1. initially bare amorphous HfO2, then modified (O replaced by 2 Cl: 2.5 per nm²), recoil ejection of HfCl from the surface, kick along the outward normal to the group HfCl as a whole with ligands that it shared with its neighbours, which has 3 Hf-O, 3 Hf-Cl and 1 Cl-Hf bonds to the surface and whose Hf lies 3.63 Å below the highest atom, 1.19 nm² cell at 0 K, one trajectory after a recoil of 19.79 eV, the departing fragment being the kicked atoms with any ligands that hung on them, less any that have broken away: r2SCAN molecular dynamics (remark: may be off, as the trajectory didn't conserve energy well; a learned potential made the glass) surface-ward force on the departing fragment at 410.27 fs -3.59 eV/Å, surface-ward force on the departing fragment at 452.27 fs 2.54 eV/Å, surface-ward force on the departing fragment at 506.12 fs 0.76 eV/Å
2. β-Si3N4(0001) surface terminated with 6.0 NH2 and 6.0 NH per nm², band of the C-N stretch of N bonded to C and Mo (mixed with the rock of CH3 bonded to C; skeletal bend at C bonded to three C and N; the lower in wavenumber of 2 such; one mode per cell) at the reacting site after the step N-H* + Mo(NtBu)2(NMe2)2 → N-Mo(NtBu)2(NMe2)* + HNMe2, slab model with a cell area of 1.5 nm²: DFT (PBEsol) (remark: such values missed their lab check in r2SCAN+rVV10; the product may have lower forms) wave number (harmonic) 1187 cm⁻¹
3. amorphous InGaZnO_x (In/Ga/Zn molar ratio 2/1/3), Zn atom (bonded to 4 O; 3.52 Å from the defect) at interstitial H (charge -1; as H on metal; nearest metals Zn at 1.6 Å, In at 1.9 Å, In at 3.1 Å, In at 3.3 Å and Zn at 3.5 Å): r2SCAN meta-GGA (remark: not checked against measurements; a learned potential made the glass; usually not the lowest form at this charge; without the cell's charged background, about 0.2 eV higher per unit of positive charge; with the core hole its sign may differ) Zn 1s XPS binding energy shift (initial-state approximation) referenced to the mean of all Zn sites in the defect-free film -0.14 eV, initial-state ΔBE(Zn 1s) vs. the same atom without the defect 0.09 eV
4. orthorhombic (Pca2_1) HfO2(111) ferroelectric capacitor with Ru(0001) electrodes at zero bias, 6 cation planes thick, hcp Ru strained to fit the film, abrupt single-domain model, polarization counted from cubic fluorite, with 1/2 O removed and 1/2 N added for each outermost cation at its top interface, polarized toward the top interface: LDA on r2SCAN+rVV10 geometries (remark: not checked against measurements; includes any change in the interface's reconstruction) energy change from the stoichiometric interface (relative to O2 and N2 at 0 K, uncorrected) 1.83 eV per O replaced
5. bare GaN(10-10), surface Ga atom (bonded to 3 N, and to N of the adsorbate; level with the adsorbate-free surface's top heavy atom) beside intact adsorbed NH3, coverage 1.01 per nm²: HSE06 ΔSCF on r2SCAN+rVV10 geometries (remark: its lab check passed, but had no case like this; its calibration, in a metal, may not carry over) Ga 2p3/2 core ionization energy (relative to the vacuum level of the surface with no adsorbate, calibrated using one experimental peak) 1121.91 eV
6. amorphous In-Ga-Zn oxide (In:Ga:Zn = 3:2:1), In atom (bonded to 5 O at 2.05 to 2.20 Å), defect-free, quenched sample 5: r2SCAN with semicore states (remark: such values missed their lab check, which had only other elements; a learned potential made the glass) C_Q (e²qQ/h) of ¹¹⁵In 322 MHz
7. Ti3SiC2 in P6_3/mmc, Pt on the Ti site (Pt_Ti), most favorable crystallographically distinct site: r2SCAN meta-GGA (remark: not checked against measurements) solution energy of Pt relative to bulk Pt and bulk Ti 2.78 eV
8. m-ZrO2, Au on the Zr site (Au_Zr), total magnetic moment 1 μB for q = -2 and 0 μB for q = -3, metastable configuration at q = -3: HISS (remark: the host also self-traps holes; such values missed their lab check) free-to-bound emission linewidth at 0 K (hole capture in charge state -3) 0.52 eV
9. initially bare TiN(100), after 2.8 exchanges per nm² of N for 3 Cl, one impact of a neutral 25 eV Ar atom, incident along the normal, aimed at a point 0.1 Å from the highest Ti atom, on a line that passes 0.10 Å from Ti at the top and 0.09 Å from N 1.9 Å below the top, slab at 0 K, depths below the host's highest atom, negative above it: r2SCAN molecular dynamics (remark: one trajectory, not a mean) lattice kinetic energy of the slab at time 48.5 fs 8.31 eV, lattice kinetic energy of the slab at time 64.8 fs 8.37 eV, lattice kinetic energy of the slab at time 81.5 fs 8.06 eV, lattice kinetic energy of the slab at time 98.2 fs 11.01 eV, lattice kinetic energy of the slab at time 115.1 fs 9.99 eV, lattice kinetic energy of the slab at time 131.9 fs 10.59 eV
10. clean Ir(111) surface, band of the bend of SiH bonded to three Ir (the lower in wavenumber of 2 such; one mode per cell) at the reacting site after the step SiH3* → SiH2* + H* (earlier: SiH4 dissociates at its bond to H), slab model with a cell area of 1.0 nm²: rev-vdW-DF2 (remark: not checked against measurements; one H had left the Si atom beforehand, which the equation doesn't show; the product may have lower forms) IR intensity per cell from the dynamic dipole normal to the surface 0.0 km/mol
11. cubic Y2O3 in Ia-3, interstitial Pd diffusion, path: the lowest for long-range travel, charge +2: r2SCAN meta-GGA (remark: a change of spin could lower the barrier; the supercell may bias an open shell's anisotropy; not checked against measurements) migration barrier at a hydrostatic volumetric strain of -1.5% 1.946 eV, migration barrier at a hydrostatic volumetric strain of +1.5% 1.840 eV, migration energy at -2% biaxial strain in the (001) plane for the most favorable orientation 1.836 eV, migration energy at +2% biaxial strain in the (001) plane for the most favorable orientation 1.698 eV, diffusion barrier for the most favourable orientation under uniaxial [110] loading, strain -1% 1.841 eV, diffusion barrier for the most favourable orientation under uniaxial [110] loading, strain +1% 1.822 eV
12. HCOOH* → CHOH* + O* on Ru(0001) at a MeCp precoverage of 1.9 nm⁻², periodic surface cell of 1.59 square nanometres: harmonic transition-state theory on optB88-vdW//rev-vdW-DF2 (remark: the same calculation in rev-vdW-DF2 missed its lab check on clean surfaces' barriers; any barrier to entering the layer is left out) log10 of the reactive sticking coefficient at 300 °C, neglecting site blocking by the layer -3.5
13. sapphire (Al2O3), C on the O site next to Zn on the Al site (C_O–Zn_Al), charge +2, spin 1/2, about C1 symmetry, nucleus: O with 4 Al at 1.84 to 1.97 Å, 2.62 Å from the atom with the most spin: DD-PBE0 on HSE06 geometries Fermi contact hyperfine coupling a_iso of ¹⁷O -11.4 MHz, anisotropic ¹⁷O hyperfine coupling constant b (A∥ = a + 2b) -4.72 MHz, ¹⁷O quadrupolar coupling constant CQ 2.23 MHz, spin-up minus spin-down electron count in the atom's Voronoi cell 0.027 electrons
14. the sublimation CdBr2(s) → CdBr2(g), layered structure, space group R-3m, 1 formula unit per primitive cell: r2SCAN-D4//rev-vdW-DF2 (remark: the same calculation in rev-vdW-DF2 missed its lab check on differences between like compounds; the volume may be wrong, to judge by measurements) sublimation energy at 0 K without ZPE 168.6 kJ/mol, enthalpy change on sublimation at 298 K 165.1 kJ/mol, ΔE_disp (D4 part of the static sublimation energy) 27.7 kJ/mol
15. Nb4N3 in I4/mmm, vacancy-mediated Sc diffusion, substitutional on the Nb site, paired with a Nb vacancy, chemical potentials limited by the elemental phases or spontaneous vacancy formation, competing compounds neglected: r2SCAN meta-GGA (remark: this method missed its lab check; diffusion in real samples may be far faster) Nb-rich activation energy for diffusion via equilibrium vacancies 5.31 eV, N-rich activation energy for diffusion via equilibrium vacancies 3.68 eV
16. wurtzite ZnO, Pb on the Zn site (Pb_Zn), charge +1, spin 1/2, about C3v symmetry, nucleus: Zn with 4 O at 1.97 to 1.98 Å, 5.24 Å from the atom with the most spin: DD-PBE0 on HSE06 geometries zinc-67 nuclear quadrupole coupling constant (NQCC) 1.90 MHz, spin-up minus spin-down electron count in the atom's Voronoi cell 0.001 electrons